MoRu2(0001) slab in P63/mmc, hexagonal, 19.6 Å film | r²SCAN | surface energy 2.17 J/m²
WGe2, (101)-oriented film, about 12 Å thick, with As for the outermost Ge | r²SCAN | theoretical band gap 0.00 eV